Simulation summary

Task: estimate the HSE result for MgHfF6 (space group No. 225).
Answer: calculated band gap 9.7 eV

Task: estimate the HSE result for Pd3Al2S6 (space group Im-3m).
Answer: calculated minimum direct energy gap 0.96 eV

Q: What does r²SCAN give for Sr3PbO (space group No. 194)?
A: The magnetization M is 0.0 μB/atom.

Task: estimate the r²SCAN result for Ta3O4N (space group P21/m).
Answer: mean atomic volume 11 Å³/atom

Q: What does r²SCAN give for Sr2MgO2(SO4) (space group Cmme)?
A: The ΔHf is -2.6 eV atom⁻¹.

Q: What does r²SCAN give for SrRh2Se4 (space group No. 11)?
A: The ΔHf is -1.0 eV atom⁻¹.

Task: estimate the r²SCAN+U result for YCrSbO6 (space group No. 163) (remark: not an altermagnet).
Answer: current spin polarization along the optimal direction 0.00 %, largest altermagnetic splitting between spin-up and spin-down bands 0.00 eV and average altermagnetic (AM) splitting of opposite-spin bands 0.000 eV

Q: What does PET-MAD, harmonic, on a structure that the potential relaxed and DFT didn't give for Ag2ZnSnS3 (space group No. 4)?
A: The lowest zone-center optical phonon frequency (MLIP, imaginary shown as negative) is 28 1/cm, the ω_max(Γ) (MLIP, no LO-TO splitting) is 320 1/cm, the MLIP-predicted frequency of the softest cell-doubling mode (negative for an unstable mode) is 21 1/cm, the MLIP minimum phonon frequency ω_min (negative if imaginary, otherwise 0) is 0 1/cm, the highest phonon frequency from a machine-learned interatomic potential is 329 1/cm and the average phonon frequency from a machine-learning interatomic potential is 160 1/cm.

Q: What does r²SCAN give for Y2CuHfO6 (space group P21/c)?
A: The mass per unit volume is 7.09 g/cm³, the decomposition energy (negative if stable) is 46 meV per atom and the cohesive energy is 6.76 eV atom⁻¹.

Q: What does r²SCAN with independent particles and HSE06's gap, at long wavelengths give for BaY2Te4 (space group Pnma) (gap: HSE06, wavelength: 589, thickness: 500)?
A: The n(0) (IPA) is 2.71 and the independent-particle birefringence Δn in the long-wavelength limit is 0.058.

Task: estimate the r²SCAN result for Mn3P (space group No. 221).
Answer: bulk modulus B 97 GPa

Task: estimate the r²SCAN+rVV10 result for Fe2ZrS7 (space group Amm2).
Answer: largest atom-resolved magnetic moment 3.31 μ_B, net magnetization 0.00 T and lowest energy among non-FM spin configurations, referenced to FM -350 meV per magnetic atom